Simulation summary

Calculations on alpha-quartz SiO2 (#154) with PBE+D3 yield a calculated bandgap energy of 5.75 eV. When it is measured, the band gap is 9.0 eV (quartz, approximate).